Calculated properties

According to LAK + defect scattering theory, interstitial Si in LaSi2 in I41/amd (remark: not checked against measurements) has a direction-averaged residual resistivity per atomic percent in the dilute limit of 22.6 μΩ cm per at.%. At the DD-PBE0 on HSE06 geometries level, the $\mathrm{V_{Zn}}$-$\mathrm{Sn_{Ga}}$ complex in InGaZnO$_4$ in P2/m (Ga and Zn ordered in rows, charge 0, spin 1/2, about C1 symmetry, nucleus: In with 6 O at 2.13 to 2.21 Å, 2.2 Å from the atom with the most spin) (remark: this charge is never the stable one; the isotropic part lacks core polarization) shows an A$_{iso}$(¹¹⁵In) of -131 MHz and an axial hyperfine parameter b for indium-115 (with A∥ = a + 2b) of -0.93 MHz. At the HSE06 + Boltzmann transport with a constant mean free path level, TaPt3 in Pmmn (r2SCAN structure, axes a < c < b) (remark: not checked against measurements) shows a transverse orbital magnetoresistance Δρ/ρ at Bλ = 100 T nm (averaged over three axes) of 1.2 %, a transverse orbital magnetoresistance Δρ/ρ at Bλ = 1000 T nm (averaged over three axes) of 35 %, an orbital Δρ$_∥$/ρ$_0$ averaged over three axes at Bℓ = 100 T·nm of 0.41 % and an orbital Δρ$_∥$/ρ$_0$ averaged over three axes at Bℓ = 1000 T·nm of 9.9 %. At the LDA on rescaled PBEsol geometries level, the (553) surface of NiSi2 (fluorite structure, unreconstructed, terrace ending in a whole Si-Ni-Si layer, vicinal to (111), third lowest-energy edge termination in PBEsol at midway chemical potentials, whose least coordinated atom is Si with 4 neighbours, with 1 more Si atom per period than the crystal and its terraces would have) (remark: not checked against measurements) shows an E$_{surf}$ (chemical potentials midway between the pure elements' limits) of 1.54 J/m^2. According to rev-vdW-DF2//r2SCAN+rVV10, the etch reaction ZnF2(s) + 2 Hacac(g) → Zn(acac)2(g) + 2 HF(g) of bulk ZnF2 in P42/mnm (remark: only r2SCAN+rVV10 has a lab check's verdict) has an overall reaction energy, normalized per atom removed of 1.38 eV. According to r2SCAN+rVV10, P21/c Hf$_{0.5}$Zr$_{0.5}$O$_2$ with 3.12% of the cations replaced by Ca, charge-balanced by O vacancies at 1.56% site concentration (stress-free, one quasi-random Zr16Hf15CaO63 cell) has a β angle of 99.3 ° and a cell volume divided by the number of cation sites of 34.85 Å³. At the r2SCAN + Kubo-Greenwood on PBEsol geometries level, H atoms randomly occupying interstitial sites in IrAl in Pm-3m (11.8 per 100 lattice sites, atoms at rest, averaged over directions) (remark: not checked against measurements; over 15% unsure, as the sampled cells differ; spin-orbit coupling, which is left out, would probably raise it; a cell changed shape, which a film might not allow; not fully relaxed) shows a residual resistivity ρ$_0$ of 48.0 μΩ-cm and a concentration-normalised residual resistivity of the defects of 4.1 μΩ cm per % of sites. According to B3LYP-D4/C-PCM with 12 explicit outer waters, [Co(C$_5$H$_7$O$_2$)(OH)(H$_2$O)$_3$] in aqueous solution (octahedral, quartet, ligand bound by 2 carbonyl O; ligand, in any protonation state: acetylacetonate) has a mean bond length from Co to the ligand's carbonyl O of 2.077 Å, a Co–O(H) bond length (avg.) of 2.031 Å, a mean Co–O(aqua) distance of 2.201 Å, a number of solute–outer water hydrogen bonds with the solute as donor of 6 and a number of solute–outer water hydrogen bonds with the solute as acceptor of 7.